RbLaAs (space group Imm2), on the lattice of KLaAs | DFT-PBEsol | density of states within about 0.2 eV of the Fermi energy 0.671 states/eV per atom
Mo<sub>2</sub>CdC (molybdenum cadmium carbide) (space group No. 160), cell parameters taken from Mo<sub>2</sub>GaC | DFT (r2SCAN) | density of states within about 0.2 eV of the Fermi energy 0.640 states/eV per atom | average Fermi velocity 3.546 10⁵ m/s
LiIr2AgO6 (space group R3), +1% uniaxial strain along [11-20] | vdW-DF-cx | density of states within about 0.2 eV of the Fermi energy 0.635 states/eV per atom
MoB4 (space group Immm) | SCAN | density of states within about 0.2 eV of the Fermi energy 0.076 states/eV per atom
RuSe4 (space group C2/m), +3% biaxial strain in the (001) plane | OFR2 | density of states within about 0.2 eV of the Fermi energy 0.294 states/eV per atom
intermetallic HfTaNb (space group No. 156) | MS1 | density of states within about 0.2 eV of the Fermi energy 1.229 states/eV per atom | average Fermi velocity 3.187 10⁵ m/s
intermetallic RuNiAl (space group No. 156) | DFT-PBEsol | density of states within about 0.2 eV of the Fermi energy 1.081 states/eV per atom | spin polarization P close to the Fermi level -3.84 % | largest on-site spin moment 0.067 μB | polycrystalline shear modulus in the Voigt-Reuss-Hill approximation 97.61 GPa | Young's modulus (Voigt–Reuss–Hill average) 250.7 GPa | elastic constant C<sub>11</sub> 337.9 GPa
SnHfMoS<sub>6</sub> (tin hafnium molybdenum sulfide) (space group No. 156), under 2 GPa | r2SCAN+SOC | density of states within about 0.2 eV of the Fermi energy 0.185 states/eV per atom